Calculated properties

SnCd4Se4Te (space group R3m) was studied in GGA-PBEsol, where its calculated E_gap equals 0.0 eV.